Computed values

Within RPBE//r²SCAN+rVV10, the etch step *Hf + *OH + HF(g) + NH3(g) → *Hf-F + H2O(g) + NH3(g) (HF turning OH into H2O, with NH3 as the proton's relay) on OH-terminated a-HfO2, 6.7 OH/nm² (1.19 nm² surface cell) (remark: not checked against measurements; a higher saddle may lie on the way; one patch of a glass that a learned potential made; the product is barely a minimum; the saddle covers only a later part of the step; the saddle covers only part of the step) is found to have an Ea,rev (from the adsorbed products) of 0.03 eV. the reaction Rh(EtCp)(cod)* → Rh(EtCp)* + cod* on Rh(111) precovered with 7.6 O per nm² (1.57 nm² cell, cod: 1,5-cyclooctadiene) was studied in harmonic transition-state theory on RPBE//rev-vdW-DF2 (remark: includes a transfer of charge that depends on the cell, and is probably overstated; the layer has a lower arrangement that the search missed; the search may have missed a lower arrangement of the layer; the path may rise further; only an estimate, as no saddle converged; may be too fast, as any rise to the separated fragments isn't counted; the reactant is unbound in this method, so this means little), where its log10 of the forward rate constant in s⁻¹ at 200 °C equals -4.0, its log10 of the forward rate constant in s⁻¹ at 300 °C equals -1.0 and its log10 of the forward rate constant in s⁻¹ at 400 °C equals 1.2. Within r²SCAN+rVV10//rev-vdW-DF2, the reaction Cu(P(CH3)3)(Cp)* → Cu(Cp)* + P(CH3)3* on Al/Cu-terminated η2-CuAl(001) (axes b < c < a) (remark: the same calculation in rev-vdW-DF2 missed its lab check) is found to have an activation energy from the adsorbed reactant of 0.15 eV and a saddle-point energy with respect to the gaseous reactant of -1.89 eV. Within PBEsol on rescaled r²SCAN geometries, N trapped at a vacancy of C in orthorhombic Mo2C (molybdenum hemicarbide) (Pbcn, No. 60) (N adjacent to 6 Mo) (remark: not checked against measurements; the lowest interstitial has a host atom off its site, which may take a high barrier to reach; in the undisturbed crystal it would dissolve less, bind to vacancies more strongly and perhaps move faster) is found to have a binding energy Eb between the vacancy and the N interstitial (zero-point vibrations omitted, positive if binding is favourable) of 2.06 eV and a N–vacancy binding energy (relative to interstitial N, positive for attraction, with r2SCAN ZPE correction) of 2.06 eV. Within r²SCAN+rVV10, a surface Cu atom (bonded to 8 Cu, and to Si of the adsorbate; level with the adsorbate-free surface's top heavy atom; one of 2 alike) beside reacted Si2H6 (split into 2 × SiH3 (on Cu)) on bare Cu(100) surface (areal coverage of 0.99 per square nanometer) (remark: other products may be lower) is found to have a lower end of the Cu–Cu bond-length range of 2.49 angstrom, a maximum Cu–Cu bond length of 2.57 angstrom and a bond length between surface Cu and adsorbate Si of 2.44 angstrom. Within r²SCAN+rVV10, a C atom (in C2H6In; bonded to 3 H and In; one of 2 alike) of the adsorbed product of the step InMe3 → InMe2* + Me* on bare r-TiO2(110) (rutile phase) (areal coverage of 0.87 per square nanometer) (remark: the product may have lower forms) is found to have a C–H bond length of 1.09 angstrom, a C–In bond length of 2.14 angstrom and a height h above the top non-H atom of the adsorbate-free slab of 3.0 angstrom. The Si_{C}–O_{i} center in 4H-carborundum (P63mc, No. 186) (minimum-energy configuration at every charge state) was studied in DFT-HSE06 (remark: not checked against measurements), where its formation energy change ΔE_form at the VBM for defect charge +2 and a -1.5% hydrostatic change in cell volume equals 369 meV, its formation energy change ΔE_form at the VBM for defect charge +2 and a +1.5% hydrostatic change in cell volume equals -365 meV, its formation enthalpy change of the defect in charge state +2 with -2% equibiaxial strain in the (001) plane, Fermi energy at the valence-band edge equals 796 meV, its formation enthalpy change of the defect in charge state +2 with +2% equibiaxial strain in the (001) plane, Fermi energy at the valence-band edge equals -507 meV, its formation energy at -1% strain under [100] uniaxial stress relative to the unstrained crystal, charge state +2, energetically most favourable orientation, Fermi level at the valence band maximum equals 59 meV and its formation energy at +1% strain under [100] uniaxial stress relative to the unstrained crystal, charge state +2, energetically most favourable orientation, Fermi level at the valence band maximum equals -176 meV. Within r²SCAN+rVV10, the reaction HfCl2* + F* + SiCl4(g) → HfCl3* + SiFCl3(g) at a top Hf atom (originally bonded to 6 F; already out on the surface, 6.3 Å from its lattice site) on F-covered monoclinic HfO2(-111), 18.3 F atoms/nm² (1.31 nm² cell of a rebuilt version of the surface) (remark: not checked against measurements; the surface has many rebuilt forms, and lower ones may exist; the surface is metastable, as it has a lower form) is found to have an energy of reaction for ligand uptake of -0.28 eV. F on O's site next to Si on Zr's site in monoclinic ZrO2 (P21/c) (charge -1, on the O site with 4 Zr at 2.15 to 2.27 Å, atom: Zr with 6 O at 2.01 to 2.22 Å and 1 F at 2.21 Å, 2.2 Å from the defect) was studied in DFT-r2SCAN, where its net Bader charge on Zr in the ground state equals 2.66 e and its defect-induced change in the Bader charge on zirconium equals 0.00 e. Within harmonic transition-state theory on rev-vdW-DF2, CH3CCHCCH2(a) → CH3CCHCCH(a) + H(a) on the Al-terminated (10-11) face of Ni2Al3 (remark: this method missed its lab check on barriers) is found to have a log10 of the forward rate constant in s⁻¹ at 200 °C of 2.4, a log10 of the forward rate constant in s⁻¹ at 300 °C of 4.4, a log10 of the forward rate constant in s⁻¹ at 400 °C of 5.8 and a log10 of the reverse rate constant in s⁻¹ at 300 °C, per site at unit coverages of 2.6. Within HSE06 on r²SCAN geometries, a Zn atom (bonded to 4 O at 1.95 to 2.08 Å) (the lower in coupling of 2 such) in amorphous Ga-Zn-O with Ga:Zn = 1:5 (defect-free quenched configuration #5) (remark: such values missed their lab check; a learned potential made the glass) is found to have a nuclear quadrupole coupling constant C_Q of ⁶⁷Zn of 12.1 MHz. Within ωB97M-V with measured sublimation enthalpies, Mo deposition via MoCl5(g) + 5/8 Si2H6(g) → Mo(s) + 5/4 SiCl4(g) + 15/8 H2(g) (remark: this method missed its lab check) is found to have a 298 K reaction enthalpy of -5.26 eV. the bond-breaking step Ir(CH2CHCH2)(CO)3* → Ir(CH2CCH2)(CO)3* + H* on oxygen-precovered iridium (211), 7.7 O nm⁻² (surface cell area 1.82 nm²) was studied in r²SCAN+rVV10//rev-vdW-DF2 (remark: the same calculation in rev-vdW-DF2 missed its lab check on clean surfaces' barriers; an adsorbed state may be short-lived; it may split as it lands; the barrier may be too high, as the path starts above the reactants' lowest state), where its activation energy from the adsorbed reactant equals 0.66 eV. the reaction Al(CH3)I* → AlI* + CH3* on Al/Cu-terminated θ-CuAl2(101) was studied in r²SCAN+rVV10//rev-vdW-DF2 (remark: the same calculation in rev-vdW-DF2 missed its lab check), where its activation energy from the adsorbed reactant equals 0.71 eV. Within transition-state theory on ωB97M-V//r²SCAN+rVV10 with a CCSD(T) cluster correction, the ligand transfer F* + HCOOH → HCOO* + HF, which hands HCOO to a top Si atom (originally bonded to 3 O and 1 F) on amorphous SiO2 with 4.1 F/nm² (1.45 nm² surface cell) (remark: r2SCAN+rVV10 missed its lab check on barriers; one patch of a glass that a learned potential made; the surface is metastable, as it has a lower form) is found to have a base-10 logarithm of the forward rate per unoccupied site in s⁻¹, from the gas at 1 Torr, 150 °C of -7.2, a base-10 logarithm of the forward rate per unoccupied site in s⁻¹, from the gas at 1 Torr, 250 °C of -5.7, a base-10 logarithm of the forward rate per unoccupied site in s⁻¹, from the gas at 1 Torr, 350 °C of -4.6, a log10 k (k in s⁻¹) at 150 °C, starting from the adsorbed state of -2.6, a log10 k (k in s⁻¹) at 250 °C, starting from the adsorbed state of 0.0 and a log10 k (k in s⁻¹) at 350 °C, starting from the adsorbed state of 1.8. F interstitial in amorphous InGaZnO4 (site where it relaxes to a fluoride ion in the -1 charge state, d(F–Zn) = 1.98, 2.10, 2.28 Å, EF = EC, μ_F = ½E(F2)) was studied in DFT-r2SCAN (remark: a learned potential made the glass; not checked against measurements; one site in one model), where its defect formation energy E^f[X^q] for q = -1 equals -3.25 eV. An ordered monolayer of the phosphonic acid C11H25O4P (R-PO(OH)2 → RPO3H* + ½ H2, R = 11-hydroxyundecyl) on clean nickel (111) surface (3.21 molecules/nm², 1 per cell) was studied in rev-vdW-DF2 (remark: not checked against measurements; uncertain by about 0.2 μB), where its adsorption-induced change in the spin magnetic moment of the ferromagnetic slab equals 0.1 μB per molecule. Within DFT-r2SCAN, Zn2SnO4 (P4122) with Mo replacing 6.25% of the Zn atoms, i.e. 1.5×10²¹ Mo atoms per cm³ (ordered array of neutral impurities, 6 nearest-neighbor O, pure host's r2SCAN lattice, spin-orbit coupling neglected) (remark: the same calculation in HSE06 missed its lab check) is found to have an EF − E_VBM of 3.426 eV, an energy upshift ΔE of the fundamental absorption edge of 1.404 eV, a m*_opt (electrons) of 0.491 m_e and a bare plasma energy of 2.08 eV. Within HSE06-D3(BJ) on r²SCAN+rVV10 geometries, a bilayer of GaSe-type Ga2SSe (S-Ga-Ga-Se from the bottom) on GaS in AbbA CaaC stacking (stacking listed bottom to top, anions in uppercase, layers strained to a common in-plane lattice constant) (remark: not checked against measurements) is found to have a potential step (top vacuum minus bottom vacuum) of 216.4 mV. The band of the Ge-S stretch of SH bonded to Ge (2 modes per cell) at the reacting site before the step S-H* + HfCl4 → S-HfCl3* + HCl on Ge(100)-2×1 saturated with one SH and one H per dimer (SH groups aligned on one side of the row) (cell area 1.3 nm²) was studied in DFT-PBEsol, where its mean bond length ⟨r⟩ of the stretching bonds equals 2.255 angstrom. Within LAK on r²SCAN geometries, an O atom (bonded to 1 In and 2 Ga; to 2 In and 2 Ga without the defect; 1.83 Å from the defect) at an O vacancy (charge +2; the missing O was bonded to 2 In and 2 Ga; nearest metals Ga at 2.2 Å, In at 2.4 Å, In at 2.5 Å, Ga at 3.0 Å and Ga at 3.3 Å) in amorphous multicomponent oxide with In, Ga and Zn cations in a mole ratio of 2:3:1 (remark: such values missed their lab check; a learned potential made the glass) is found to have a C_Q(¹⁷O) of 5.08 MHz. Within BEEF-vdW on rev-vdW-DF2 geometries, an ordered monolayer of the sulfonic acid C4H10O3S (R-SO3H → RSO3* + ½ H2, R = butyl) on adsorbate-free RuAl(110) (remark: this kind of calculation missed its lab check; r2SCAN+rVV10's magnetism here may be an artefact) is found to have a surface coverage giving the lowest energy per molecule, out of 3.19 and 3.99 of 3.99 molecules/nm². The point defect N_{i} in alpha-aluminum(III) oxide (R-3c, No. 167) (spin-polarized, total moment 0 μB at charge state +3 and 1 μB at charge state +2) was studied in HISS + one-dimensional multiphonon theory with HSE06 coupling (remark: the same atoms are lower as another defect; the carrier changes its orbital on the way; the repulsion is overstated; depends on where the coupling is taken; such values missed their lab check badly, and real capture can be far faster), where its σp(T = 300 K) for direct multiphonon capture of a hole at a defect of charge +2 equals 1.1e-22 cm². Within ωB97M-V//ωB97X-D3(BJ), the gas-phase abstraction pathway from Al(CH3)3 + O to Al(CH2)(CH3)2 + OH is found to have a ΔHr(T = 298 K) of -19.1 kJ mol⁻¹, a ΔrG(100 °C, 1 bar) of -31.1 kJ mol⁻¹, a ΔrG(200 °C, 1 bar) of -34.9 kJ mol⁻¹, a ΔrG(300 °C, 1 bar) of -38.9 kJ mol⁻¹ and a ΔrG(400 °C, 1 bar) of -42.9 kJ mol⁻¹. the aqueous cleavage of the Ga-O bond of Ga(OH)2(H2O)-OSn(OH)3 (a cluster model of an oxide of In, Ga, Zn or Sn, such as IGZO or ITO) by acid hydrolysis with H3O⁺ (extra explicit H2O: 3, etchant: 1 mol/L, reaction type: hydrolysis) was studied in ωB97M-V/SMD//B3LYP-D4 (remark: this method missed its lab check; a structure keeps a stray imaginary mode; the metal has fewer neighbors than in many solids, so may react far more easily than its film; the metal may hold too few waters; ωB97M-V's barriers on metals are below measured ones; forms with a further bridge, which can be much lower, were left out), where its effective activation Gibbs energy at 25 °C (maximum rise above the lowest preceding minimum, reactants included) equals 44.4 kJ mol⁻¹ and its per-bond log10 TST rate (rate in s⁻¹) for 1 M etchant at T = 25 °C equals 5.0. An O atom (bonded to 1 In and 3 Zn; 3.88 Å from the defect) at an O vacancy (charge 0; the missing O was bonded to 3 In and 1 Zn; nearest metals In at 1.8 Å, In at 2.0 Å, Zn at 2.5 Å, In at 2.7 Å and In at 3.5 Å) in amorphous In-Zn oxide (In:Zn = 1:3) was studied in DFT-r2SCAN (remark: such values missed their lab check; a learned potential made the glass; it may ionize in a larger cell), where its C_Q(¹⁷O) equals 2.29 MHz and its asymmetry parameter η of the electric field gradient tensor equals 0.84. Within r²SCAN+rVV10, an Ir monomer on Os(0001) is found to have a shortest distance to an Os atom at the most stable adsorption site of 2.43 angstrom, an elevation above the unadsorbed surface's outermost atom at the energetically lowest site of 1.77 angstrom, a Bader charge in the most favourable adsorption site of -0.33 e, an abs(μ_spin) on the adatom (Hirshfeld, lowest site) of 0.00 μB and a relative energy of the hcp site with respect to the fcc site of -0.454 eV. Within PBEsol on HSE06 geometries, the O_{N}–Si_{Al} center in wurtzite aluminium nitride (net charge +1, electron spin 1/2, roughly Cs local symmetry) (remark: this charge is never the stable one) is found to have a total spin population on the Al atoms of 0.12 electrons, a total spin population on the N atoms of 0.27 electrons, a total spin population on the O atoms of 0.16 electrons and a total spin population on the Si atoms of 0.46 electrons. Within ωB97M-V//ωB97X-D3(BJ), the gas-phase dissociative electron attachment e⁻ + IrCp(CO)(thf) → Ir(CO)(thf) + Cp⁻ (thf: tetrahydrofuran) (remark: not checked against measurements) is found to have a thermochemical onset at 0 K of 1.10 eV. Within DFT-r2SCAN, a Si dangling bond (backed by two O and one Si) with added F near the interface of SiO2 on Si(001) (model 2) (0.9 Å from interface 1 on the amorphous SiO2 side) (remark: one site in one model; the defect moves or rebonds away from this site; the site was built around H, so may be tight; a lower structure may be missing; not checked against measurements) is found to have an energy of the passivation reaction with respect to free F2 molecules, for a Fermi level at the center of the Si bandgap (negative values exothermic) of -4.56 eV and a passivation reaction energy ΔEr (products minus reactants, HF source, 1/2 H2 by-product, EF at mid-gap of Si) of -1.74 eV. Within LAK on r²SCAN geometries, a Zn atom (bonded to 4 O; 3.48 Å from the defect) at an O vacancy holding one H (charge -1; as H on metal; the missing O was bonded to 2 In and 2 Zn; nearest metals Zn at 2.0 Å, In at 2.0 Å, Zn at 2.2 Å, In at 2.4 Å and Zn at 3.1 Å) in amorphous multicomponent oxide with In, Ga and Zn cations in a mole ratio of 5:1:6 (remark: such values missed their lab check; a learned potential made the glass; it may ionize in a larger cell; metals trap two of the electrons, and in HSE06 such forms are almost never as stable as charge +1; the sign means little, as η is near 1) is found to have a nuclear quadrupole coupling constant C_Q of ⁶⁷Zn of 18.1 MHz. Within r²SCAN+rVV10//rev-vdW-DF2, atomic Cl adsorbed on Co/Si-terminated CoSi(100) precovered with 3.2 Me-amd per nm² (1.56 nm² cell, Me-amd: N,N'-dimethylacetamidinate) (remark: the same calculation in rev-vdW-DF2 missed its lab check on clean surfaces; the layer rearranges into a lower form than its reference; the slab's lower magnetic state isn't used; the clean surface's cell may differ in width) is found to have a change in adsorption energy relative to the clean surface (positive = weaker binding) of -0.21 eV.